First-principles data

TaV$_{5}$ intermetallic (C2/m, no. 12) | DFT-PBEsol | N(E) within ~0.4 eV of E$_{F}$: 1.569 states/eV per atom | ω$_{max}$(Γ) of the simulation cell: 264.3 cm^-1
YFe$_{2}$Si$_{2}$ (yttrium iron silicide) (Fmmm, no. 69) | DFT-PBEsol | N(E) within ~0.4 eV of E$_{F}$: 0.929 states/eV per atom | ω$_{max}$(Γ) of the simulation cell: 432.9 cm^-1
PdAl$_{2}$ intermetallic (Fm$\bar{3}$m, no. 225) | optB88-vdW | N(E) within ~0.4 eV of E$_{F}$: 0.407 states/eV per atom
Au$_{3}$Ga intermetallic (Pm$\bar{3}$m, no. 221) | PBEsol+D3(BJ) | N(E) within ~0.4 eV of E$_{F}$: 0.388 states/eV per atom
Ca$_{2}$LaSe$_{3}$ (calcium lanthanum selenide) (C2/m, no. 12) | DFT-HSE06 | N(E) within ~0.4 eV of E$_{F}$: 0.220 states/eV per atom
Ba$_{2}$CuPdSn$_{6}$ intermetallic (Amm2, no. 38) | r²SCAN+SOC | N(E) within ~0.4 eV of E$_{F}$: 0.331 states/eV per atom
ordered LaSn$_{0.75}$Ge$_{0.25}$ (Cm, no. 8) | BEEF-vdW | N(E) within ~0.4 eV of E$_{F}$: 0.834 states/eV per atom
Ca10CuAg (I4/mmm), -2.4% biaxial strain in the (110) plane | HISS | N(E) within ~0.4 eV of E$_{F}$: 0.760 states/eV per atom | E(ε) − E(0): 6.236 meV per atom | direction-averaged in-plane stress σ$_{ip}$ (positive for tension): -1.106 GPa
1T-NbS2 (P-3m1) | r²SCAN+rVV10 | N(E) within ~0.4 eV of E$_{F}$: 0.516 states/eV per atom
SrGe$_{2}$P$_{2}$ (C2/m, no. 12) | DFT (LDA) | N(E) within ~0.4 eV of E$_{F}$: 0.095 states/eV per atom
MgLaPdSi$_{2}$ (magnesium lanthanum palladium silicide) (F222, no. 22) | DFT-r2SCAN | N(E) within ~0.4 eV of E$_{F}$: 0.259 states/eV per atom
Ta$_{2}$NbSi$_{2}$ (tantalum niobium silicide) (P4/mbm, no. 127) | DFT-r2SCAN | N(E) within ~0.4 eV of E$_{F}$: 0.509 states/eV per atom | ω$_{max}$(Γ) of the simulation cell: 476.6 cm^-1 | E$_{mix}$ (ref. Nb$_{3}$Si$_{2}$ and Ta$_{3}$Si$_{2}$, both P4/mbm): 17.23 meV per atom
NbTeSe$_{4}$ (C2/c, no. 15) | rev-vdW-DF2 | N(E) within ~0.4 eV of E$_{F}$: 0.527 states/eV per atom | ω$_{max}$(Γ) of the simulation cell: 258.4 cm^-1
ordered VSi$_{0.75}$Ge$_{0.25}$ (R3, no. 146) | DFT-HSE06 | N(E) within ~0.4 eV of E$_{F}$: 0.368 states/eV per atom | ω$_{max}$(Γ) of the simulation cell: 467.9 cm^-1 | E$_{mix}$ (ref. VGe and VSi, both P213): 7.086 meV per atom
W$_{2}$V$_{2}$SSe$_{7}$ (P3m1), same cell size and shape as W$_{2}$Mo$_{2}$SSe$_{7}$ | rVV10 | N(E) within ~0.4 eV of E$_{F}$: 0.282 states/eV per atom | spin polarization P close to the Fermi level: -27.82 % | maximum site-projected spin moment: 0.933 Bohr magnetons
ScAgIn intermetallic (Amm2, no. 38) | DFT-r2SCAN | N(E) within ~0.4 eV of E$_{F}$: 0.667 states/eV per atom | ω$_{max}$(Γ) of the simulation cell: 220.6 cm^-1